DFT results

PBE gives a substitutional Sb impurity at the Se site (Sb_Se) (next to 3 Zr) in ZrMoSe2Te2 (space group P3m1, #156) (25% Sb doping) a density of states within about 0.4 eV of the Fermi level of 0.469 states/eV per atom.
PBEsol predicts that Nb2CN (space group P-6m2, #187) has a density of states within about 0.4 eV of the Fermi level of 0.485 states/eV per atom.
SCAN predicts that alpha-SnO (space group P4/nmm, #129) has a density of states within about 0.4 eV of the Fermi level of 0.033 states/eV per atom.
PBE predicts that a neutral Zn vacancy in La2NiZnSb4 (space group P-4m2) (32-atom cell) has a density of states within about 0.4 eV of the Fermi level of 0.473 states/eV per atom.
PBEsol gives a substitutional Bi impurity at the S site (Bi_S) (next to 3 Mo) in MoHfS4 (space group P-6m2, #187) (2.78% Bi doping) a density of states within about 0.4 eV of the Fermi level of 0.259 states/eV per atom.
PBEsol gives a substitutional Sn impurity at the In site (Sn_In) (next to 1 P and 3 Sb) in ordered InP0.5Sb0.5 (space group R3m, #160) (7.14% Sn doping) a density of states within about 0.4 eV of the Fermi level of 0.120 states/eV per atom.
PBE gives L10 NiCu (remark: doubtful) a density of states within about 0.4 eV of the Fermi level of 1.099 states/eV per atom.
r²SCAN predicts that a substitutional Ge impurity at the Al site (Ge_Al) (next to 9 Al and 4 Rh) in RhCuAl6 (space group P4/mmm, #123) (1 in every 24 substituted) (remark: doubtful) has a density of states within about 0.4 eV of the Fermi level of 0.384 states/eV per atom.
PW91 predicts that a substitutional Pb impurity at the In site (Pb_In) (site 1 of 2) in CaIn2Si2 (space group P4mm, #99) (25% Pb doping) has a density of states within about 0.4 eV of the Fermi level of 0.212 states/eV per atom.
r²SCAN gives a neutral Ru-site vacancy (V_Ru) (next to 4 Al, 3 Nb and 1 Ti) in TiNbRu4Al2 (space group R-3m, #166) (32 atoms/cell) (remark: doubtful) a density of states within about 0.4 eV of the Fermi level of 0.487 states/eV per atom.
vdW-DF-C09 gives cubic ReO3 (space group Pm-3m) (remark: doubtful) a density of states within about 0.4 eV of the Fermi level of 0.276 states/eV per atom.
rev-vdW-DF2 predicts that Sb substituting for Nb in 3R-NbS2 (space group R3m) (14.3% Sb) has a density of states within about 0.4 eV of the Fermi level of 0.448 states/eV per atom.
r²SCAN gives Mo3CP2 (space group R32, #155) a density of states within about 0.4 eV of the Fermi level of 0.423 states/eV per atom.
PBE gives Hf4CN3 (space group Pm-3m, #221) a density of states within about 0.4 eV of the Fermi level of 0.260 states/eV per atom and an energy of mixing from HfN and HfC in the Fm-3m structure of -47.57 meV/atom.
PBE predicts that a neutral C interstitial in CoTe2 (space group Pnnm) (24-atom cell) has a density of states within about 0.4 eV of the Fermi level of 0.686 states/eV per atom.
PBE gives La2SnS5 (space group Pbam) (remark: doubtful) a density of states within about 0.4 eV of the Fermi level of 0.076 states/eV per atom.